DFT results

When V3Cr2B2C3 (space group Cmmm, No. 65) is calculated with DFT (r2SCAN), the B_0 is 313 GPa.
When the Cs-Mn-Cu-Au compound CsMnCu3Au4 (space group Cm, No. 8) is calculated with DFT (r2SCAN), the B_0 is 71 GPa.
When LaEuZr2N4 (space group R-3m) is calculated with DFT (r2SCAN), the B_0 is 182 GPa.
We ran DFT (r2SCAN) on LiHfAs2 (space group R-3m) (no spin) and found that its B_0 is 51 GPa.
When ReB (rhenium boride) (space group P-6m2, No. 187) is calculated with DFT-PBE, the B_0 is 348 GPa.
We ran DFT (r2SCAN) on Cr4ReB3 (space group I4/mcm) and found that its B_0 is 209 GPa.
We ran DFT (r2SCAN) on MgCuAl2 (space group Cmcm) and found that its B_0 is 87 GPa.
We ran DFT (r2SCAN) on MnFeCo2 (space group Fm-3m) and found that its B_0 is 203 GPa.